Computed values

cubic SrNbO3 by r²SCAN => unit cell dimension a 4.037 Å; vs expt.: a = 4.023 Å (cubic perovskite)
layered hexagonal (held flat) AlN with Zn on 16.7% of the cation sites and V on 8.33% of the cation sites, stress-free, one quasi-random Al36Zn8V4N48 cell by r2SCAN+rVV10 (remark: not checked against measurements) => a-axis length 3.311 Å, lattice constant c 4.225 Å
polar orthorhombic (Pca21) Hf0.5Zr0.5O2 with Ce on 6.25% of the cation sites, (111) film at +3% biaxial strain, one quasi-random Hf15Zr15Ce2O64 cell by r²SCAN (remark: not checked against measurements) => a-axis length 5.359 Å, b-axis lattice constant 5.150 Å, lattice constant c 5.154 Å
Sr2TiO4 member of the Ruddlesden-Popper homologous series, (001) epilayer, biaxial strain +2%, SG I4/mmm, ideal R-P axes, a ≤ b by r2SCAN+rVV10 (remark: not checked against measurements) => unit-cell dimension a 3.953 Å, b-axis length 3.953 Å, lattice parameter c 12.396 Å, Vf.u. 96.87 Å^3, mean octahedron–anion–octahedron bond angle 180.0 deg
rutile TiO2 supercell (8 formula units) with 2 Sc substituting for Ti and 2 Cl for O, lowest arrangement found, stress-free, space group Imma, the ideal rutile cell's axes a ≤ b by PBEsol (remark: not checked against measurements; its symmetry isn't settled) => unit-cell dimension a 4.798 Å, b-axis length 4.798 Å, lattice parameter c 3.077 Å, Vf.u. 35.19 Å^3, maximum deviation of the cell angles from 90° 6.4 deg
L12 Cu3Au (space group Pm-3m, #221) by RPBE => unit cell dimension a 3.8224 Å; vs expt.: a = 3.748 Å (Cu3Au I, 291 K, X-ray diffraction)
perovskite-phase CaTiO3, (111) film clamped to the lattice of SrRuO3, space group Pc, pseudocubic axes a ≤ b ≤ c by PBEsol (remark: not checked against measurements) => unit-cell dimension a 3.835 Å, b-axis length 3.835 Å, lattice parameter c 3.865 Å, Vf.u. 56.78 Å^3, mean octahedron–anion–octahedron bond angle 153.8 deg, maximum deviation of the cell angles from 90° 1.9 deg
anatase TiO2 co-doped with 2 Sc and 1 W on Ti sites per 16 formula units, most favorable arrangement found, C2 symmetry, no external stress, a ≤ b in the ideal anatase frame by PBEsol (remark: not checked against measurements; functionals give different space groups) => unit-cell dimension a 3.797 Å, b-axis length 3.797 Å, lattice parameter c 9.672 Å, Vf.u. 34.87 Å^3
Y-doped layered hexagonal Al0.83Sc0.17N (4.17% of cation sites, layers held flat), zero stress, one Al38Sc8Y2N48 special quasirandom structure (SQS) by r²SCAN (remark: not checked against measurements) => a-axis length 3.391 Å, lattice constant c 4.281 Å
cerium-doped ZrO2 in the polar Pca2_1 phase, Ce on 6.25% of cation sites, (111)-oriented film at +3% biaxial strain, single Zr30Ce2O64 special quasirandom structure by r²SCAN (remark: not checked against measurements) => a-axis length 5.374 Å, b-axis lattice constant 5.169 Å, lattice constant c 5.170 Å
wurtzite Al0.67Sc0.33N alloyed with Ga at 8.33% of the cation sites, (0001)-oriented film at 0% biaxial strain, single Al28Sc16Ga4N48 special quasirandom structure by PBEsol (remark: not checked against measurements) => a-axis length 3.271 Å, lattice constant c 5.006 Å
rutile-type TiO2, (100) film clamped to the lattice of RhO2, space group Pnn2, the ideal rutile cell's axes by r2SCAN+rVV10 (remark: not checked against measurements) => unit-cell dimension a 4.565 Å, b-axis length 4.472 Å, lattice parameter c 3.085 Å, Vf.u. 31.49 Å^3